Formula	Symmetry	Theory	Result
LaPt3P	P4/nmm	a learned potential, quasi-harmonic to first order, on a structure that the potential relaxed and DFT didn't	average linear thermal expansion coefficient at 300 K (machine-learning potential) 10.2 ×10⁻⁶ K⁻¹; mean linear thermal expansion coefficient from 300 to 1000 K predicted by a machine-learning potential 10.6 ×10⁻⁶ K⁻¹; Grüneisen γ (300 K, ML potential) 2.44; (∂P/∂T)_V at 300 K from a machine-learned interatomic potential 5.29 MPa/K; linear thermal expansion coefficient along the a axis at 300 K from a machine-learning potential 16.0 ×10⁻⁶ K⁻¹; coefficient of thermal expansion in the b direction at 300 K calculated with a machine learning interatomic potential 16.0 ×10⁻⁶ K⁻¹
LaRh5Pd2In9	Amm2	a learned potential, quasi-harmonic to first order, on a structure that the potential relaxed and DFT didn't	average linear thermal expansion coefficient at 300 K (machine-learning potential) 12.1 ×10⁻⁶ K⁻¹; mean linear thermal expansion coefficient from 300 to 1000 K predicted by a machine-learning potential 12.4 ×10⁻⁶ K⁻¹; Grüneisen γ (300 K, ML potential) 1.87; (∂P/∂T)_V at 300 K from a machine-learned interatomic potential 3.99 MPa/K; linear thermal expansion coefficient along the a axis at 300 K from a machine-learning potential 12.5 ×10⁻⁶ K⁻¹; coefficient of thermal expansion in the b direction at 300 K calculated with a machine learning interatomic potential 12.6 ×10⁻⁶ K⁻¹
Co2BeSi	Fm-3m	a learned potential, quasi-harmonic to first order, on a structure that the potential relaxed and DFT didn't	average linear thermal expansion coefficient at 300 K (machine-learning potential) 9.2 ×10⁻⁶ K⁻¹; mean linear thermal expansion coefficient from 300 to 1000 K predicted by a machine-learning potential 10.6 ×10⁻⁶ K⁻¹; Grüneisen γ (300 K, ML potential) 1.73; (∂P/∂T)_V at 300 K from a machine-learned interatomic potential 6.12 MPa/K; linear thermal expansion coefficient along the a axis at 300 K from a machine-learning potential 9.2 ×10⁻⁶ K⁻¹; coefficient of thermal expansion in the b direction at 300 K calculated with a machine learning interatomic potential 9.2 ×10⁻⁶ K⁻¹
tetragonal Na2ZnGeSe4	I-42m, No. 121	PET-OMAD, quasi-harmonic to first order (on a structure that the potential relaxed and DFT didn't)	average linear thermal expansion coefficient at 300 K (machine-learning potential) 29.0 ×10⁻⁶ K⁻¹; Grüneisen γ (300 K, ML potential) 1.39; linear thermal expansion coefficient along the a axis at 300 K from a machine-learning potential 31.9 ×10⁻⁶ K⁻¹; coefficient of thermal expansion in the b direction at 300 K calculated with a machine learning interatomic potential 31.9 ×10⁻⁶ K⁻¹; α_c (300 K, MLIP) 23.1 ×10⁻⁶ K⁻¹
Ba2La2Sb3	I213	a learned potential, quasi-harmonic to first order, on a structure that the potential relaxed and DFT didn't	average linear thermal expansion coefficient at 300 K (machine-learning potential) 12.5 ×10⁻⁶ K⁻¹; mean linear thermal expansion coefficient from 300 to 1000 K predicted by a machine-learning potential 12.7 ×10⁻⁶ K⁻¹; Grüneisen γ (300 K, ML potential) 1.54; (∂P/∂T)_V at 300 K from a machine-learned interatomic potential 1.79 MPa/K; linear thermal expansion coefficient along the a axis at 300 K from a machine-learning potential 12.5 ×10⁻⁶ K⁻¹; coefficient of thermal expansion in the b direction at 300 K calculated with a machine learning interatomic potential 12.5 ×10⁻⁶ K⁻¹
orthorhombic ScZrGe2	Cmcm, No. 63	a learned potential, quasi-harmonic to first order, on a structure that the potential relaxed and DFT didn't	average linear thermal expansion coefficient at 300 K (machine-learning potential) 9.6 ×10⁻⁶ K⁻¹; mean linear thermal expansion coefficient from 300 to 1000 K predicted by a machine-learning potential 10.2 ×10⁻⁶ K⁻¹; Grüneisen γ (300 K, ML potential) 1.55; (∂P/∂T)_V at 300 K from a machine-learned interatomic potential 3.05 MPa/K; linear thermal expansion coefficient along the a axis at 300 K from a machine-learning potential 7.5 ×10⁻⁶ K⁻¹; coefficient of thermal expansion in the b direction at 300 K calculated with a machine learning interatomic potential 10.0 ×10⁻⁶ K⁻¹
trigonal ordered CaAgSb0.5As0.5	P3m1, No. 156	a learned potential, quasi-harmonic to first order, on a structure that the potential relaxed and DFT didn't	average linear thermal expansion coefficient at 300 K (machine-learning potential) 25.6 ×10⁻⁶ K⁻¹; Grüneisen γ (300 K, ML potential) 2.40; (∂P/∂T)_V at 300 K from a machine-learned interatomic potential 4.16 MPa/K; linear thermal expansion coefficient along the a axis at 300 K from a machine-learning potential 2.5 ×10⁻⁶ K⁻¹; coefficient of thermal expansion in the b direction at 300 K calculated with a machine learning interatomic potential 2.5 ×10⁻⁶ K⁻¹; α_c (300 K, MLIP) 71.9 ×10⁻⁶ K⁻¹
tetragonal YRu2Si2	I4/mmm, No. 139	a learned potential, quasi-harmonic to first order, on a structure that the potential relaxed and DFT didn't	average linear thermal expansion coefficient at 300 K (machine-learning potential) 6.8 ×10⁻⁶ K⁻¹; mean linear thermal expansion coefficient from 300 to 1000 K predicted by a machine-learning potential 7.4 ×10⁻⁶ K⁻¹; Grüneisen γ (300 K, ML potential) 1.47; (∂P/∂T)_V at 300 K from a machine-learned interatomic potential 3.26 MPa/K; linear thermal expansion coefficient along the a axis at 300 K from a machine-learning potential 5.1 ×10⁻⁶ K⁻¹; coefficient of thermal expansion in the b direction at 300 K calculated with a machine learning interatomic potential 5.1 ×10⁻⁶ K⁻¹
hexagonal Zr2HgC	P63/mmc, No. 194	a learned potential, quasi-harmonic to first order, on a structure that the potential relaxed and DFT didn't	average linear thermal expansion coefficient at 300 K (machine-learning potential) 7.5 ×10⁻⁶ K⁻¹; mean linear thermal expansion coefficient from 300 to 1000 K predicted by a machine-learning potential 8.1 ×10⁻⁶ K⁻¹; Grüneisen γ (300 K, ML potential) 1.48; (∂P/∂T)_V at 300 K from a machine-learned interatomic potential 2.99 MPa/K; linear thermal expansion coefficient along the a axis at 300 K from a machine-learning potential 7.4 ×10⁻⁶ K⁻¹; coefficient of thermal expansion in the b direction at 300 K calculated with a machine learning interatomic potential 7.4 ×10⁻⁶ K⁻¹
tetragonal Tb3Rh4In	P4/mmm, No. 123	a learned potential, quasi-harmonic to first order, on a structure that the potential relaxed and DFT didn't	average linear thermal expansion coefficient at 300 K (machine-learning potential) 10.6 ×10⁻⁶ K⁻¹; mean linear thermal expansion coefficient from 300 to 1000 K predicted by a machine-learning potential 10.9 ×10⁻⁶ K⁻¹; Grüneisen γ (300 K, ML potential) 1.85; (∂P/∂T)_V at 300 K from a machine-learned interatomic potential 3.98 MPa/K; linear thermal expansion coefficient along the a axis at 300 K from a machine-learning potential 11.8 ×10⁻⁶ K⁻¹; coefficient of thermal expansion in the b direction at 300 K calculated with a machine learning interatomic potential 11.8 ×10⁻⁶ K⁻¹
cubic Na5Pt6Ge6	Im-3m, No. 229	a learned potential, quasi-harmonic to first order, on a structure that the potential relaxed and DFT didn't	average linear thermal expansion coefficient at 300 K (machine-learning potential) 16.2 ×10⁻⁶ K⁻¹; mean linear thermal expansion coefficient from 300 to 1000 K predicted by a machine-learning potential 16.7 ×10⁻⁶ K⁻¹; Grüneisen γ (300 K, ML potential) 1.49; (∂P/∂T)_V at 300 K from a machine-learned interatomic potential 3.19 MPa/K; linear thermal expansion coefficient along the a axis at 300 K from a machine-learning potential 16.2 ×10⁻⁶ K⁻¹; coefficient of thermal expansion in the b direction at 300 K calculated with a machine learning interatomic potential 16.2 ×10⁻⁶ K⁻¹
hexagonal Ca3Ag3Sb2P	P-62m, No. 189	PET-OMAD, quasi-harmonic to first order (on a structure that the potential relaxed and DFT didn't)	average linear thermal expansion coefficient at 300 K (machine-learning potential) 23.5 ×10⁻⁶ K⁻¹; Grüneisen γ (300 K, ML potential) 2.26; linear thermal expansion coefficient along the a axis at 300 K from a machine-learning potential 24.5 ×10⁻⁶ K⁻¹; coefficient of thermal expansion in the b direction at 300 K calculated with a machine learning interatomic potential 24.5 ×10⁻⁶ K⁻¹; α_c (300 K, MLIP) 21.6 ×10⁻⁶ K⁻¹
tetragonal Tm4PdCuHg2	P4/mmm, No. 123	a learned potential, quasi-harmonic to first order, on a structure that the potential relaxed and DFT didn't	average linear thermal expansion coefficient at 300 K (machine-learning potential) 13.8 ×10⁻⁶ K⁻¹; mean linear thermal expansion coefficient from 300 to 1000 K predicted by a machine-learning potential 14.0 ×10⁻⁶ K⁻¹; Grüneisen γ (300 K, ML potential) 1.82; (∂P/∂T)_V at 300 K from a machine-learned interatomic potential 3.40 MPa/K; linear thermal expansion coefficient along the a axis at 300 K from a machine-learning potential 13.7 ×10⁻⁶ K⁻¹; coefficient of thermal expansion in the b direction at 300 K calculated with a machine learning interatomic potential 13.7 ×10⁻⁶ K⁻¹
Ca3Pd2Zn4Ga5	Immm	a learned potential, quasi-harmonic to first order, on a structure that the potential relaxed and DFT didn't	average linear thermal expansion coefficient at 300 K (machine-learning potential) 21.0 ×10⁻⁶ K⁻¹; Grüneisen γ (300 K, ML potential) 1.96; (∂P/∂T)_V at 300 K from a machine-learned interatomic potential 4.24 MPa/K; linear thermal expansion coefficient along the a axis at 300 K from a machine-learning potential 13.6 ×10⁻⁶ K⁻¹; coefficient of thermal expansion in the b direction at 300 K calculated with a machine learning interatomic potential 29.8 ×10⁻⁶ K⁻¹; α_c (300 K, MLIP) 19.7 ×10⁻⁶ K⁻¹
rhombohedral NiCo2TeO6	R-3, No. 148	PET-OMat, quasi-harmonic to first order, on a structure that the potential relaxed and DFT didn't	average linear thermal expansion coefficient at 300 K (machine-learning potential) 7.8 ×10⁻⁶ K⁻¹; mean linear thermal expansion coefficient from 300 to 1000 K predicted by a machine-learning potential 9.4 ×10⁻⁶ K⁻¹; Grüneisen γ (300 K, ML potential) 0.87; (∂P/∂T)_V at 300 K from a machine-learned interatomic potential 2.48 MPa/K; linear thermal expansion coefficient along the a axis at 300 K from a machine-learning potential 8.2 ×10⁻⁶ K⁻¹; coefficient of thermal expansion in the b direction at 300 K calculated with a machine learning interatomic potential 8.2 ×10⁻⁶ K⁻¹
hexagonal ScMoSi	P-62m, No. 189	PET-OMAD, quasi-harmonic to first order (on a structure that the potential relaxed and DFT didn't)	average linear thermal expansion coefficient at 300 K (machine-learning potential) 8.9 ×10⁻⁶ K⁻¹; mean linear thermal expansion coefficient from 300 to 1000 K predicted by a machine-learning potential 9.6 ×10⁻⁶ K⁻¹; Grüneisen γ (300 K, ML potential) 1.63; linear thermal expansion coefficient along the a axis at 300 K from a machine-learning potential 7.6 ×10⁻⁶ K⁻¹; coefficient of thermal expansion in the b direction at 300 K calculated with a machine learning interatomic potential 7.6 ×10⁻⁶ K⁻¹; α_c (300 K, MLIP) 11.4 ×10⁻⁶ K⁻¹